At the DFT (r2SCAN) level, orthorhombic Ti2NdLiO6 (#26) (at 300 K) shows an upper cut-off frequency enclosing 50% of the integrated spectral thermal conductivity κ(ω) for 100 nm grains of 79 cm^-1 and an upper cut-off frequency enclosing 90% of the integrated spectral thermal conductivity κ(ω) for 100 nm grains of 296 cm^-1.
According to r2SCAN+rVV10, TaO2I (Cmcm) (at 600 K) has an upper cut-off frequency enclosing 50% of the integrated spectral thermal conductivity κ(ω) for 100 nm grains of 81 cm^-1 and an upper cut-off frequency enclosing 90% of the integrated spectral thermal conductivity κ(ω) for 100 nm grains of 377 cm^-1.
According to DFT (r2SCAN), pyrochlore europium stannate (at 300 K) has an upper cut-off frequency enclosing 50% of the integrated spectral thermal conductivity κ(ω) for 100 nm grains of 71 cm^-1 and an upper cut-off frequency enclosing 90% of the integrated spectral thermal conductivity κ(ω) for 100 nm grains of 219 cm^-1.
According to DFT (r2SCAN), monoclinic Ga2InN3 (#9) (at 600 K) has an upper cut-off frequency enclosing 50% of the integrated spectral thermal conductivity κ(ω) for 100 nm grains of 113 cm^-1 and an upper cut-off frequency enclosing 90% of the integrated spectral thermal conductivity κ(ω) for 100 nm grains of 222 cm^-1.
At the DFT (r2SCAN) level, orthorhombic Sn3O4 (tritin tetroxide) (#55) (at 600 K) shows an upper cut-off frequency enclosing 50% of the integrated spectral thermal conductivity κ(ω) for 100 nm grains of 63 cm^-1 and an upper cut-off frequency enclosing 90% of the integrated spectral thermal conductivity κ(ω) for 100 nm grains of 241 cm^-1.
According to DFT (r2SCAN), orthorhombic Ba2CO3F2 (#60) (at 300 K) has an upper cut-off frequency enclosing 50% of the integrated spectral thermal conductivity κ(ω) for 100 nm grains of 47 cm^-1 and an upper cut-off frequency enclosing 90% of the integrated spectral thermal conductivity κ(ω) for 100 nm grains of 113 cm^-1.
At the r2SCAN+rVV10 level, monoclinic CrCuBaTe3 (#11) (at 600 K) shows an upper cut-off frequency enclosing 50% of the integrated spectral thermal conductivity κ(ω) for 100 nm grains of 38 cm^-1 and an upper cut-off frequency enclosing 90% of the integrated spectral thermal conductivity κ(ω) for 100 nm grains of 89 cm^-1.
At the DFT (r2SCAN) level, trigonal Ti6O (#162) (at 300 K) shows an upper cut-off frequency enclosing 50% of the integrated spectral thermal conductivity κ(ω) for 100 nm grains of 145 cm^-1 and an upper cut-off frequency enclosing 90% of the integrated spectral thermal conductivity κ(ω) for 100 nm grains of 215 cm^-1.